DFT results

AMSET (r2SCAN's bands fitted to HSE06's, with spin-orbit coupling) gives trigonal Ge2Si2IBr (P3m1) (temperature: 300, bands: hse06, carriers: electrons, doping: 19) a share of polar phonons in the pure crystal's scattering of electrons at 300 K of 62 %, a rate at which polar phonons scatter electrons in the pure crystal at 300 K of 10.7 per ps, a conductivity with 10¹⁹ electrons per cm³ at 300 K by AMSET of 497 S/cm and a Seebeck coefficient with 10¹⁹ electrons per cm³ at 300 K by AMSET of -197 μV/K.